trigonal Bi5AsSe3Te3 (space group P3m1, trigonal) (+3% biaxial strain in the (0001) plane, other dimensions held) was studied in PBE+D3(BJ) (remark: doubtful: the k-points may have missed a band edge, or a crossing of bands), where its theoretical band gap equals 0.16 eV.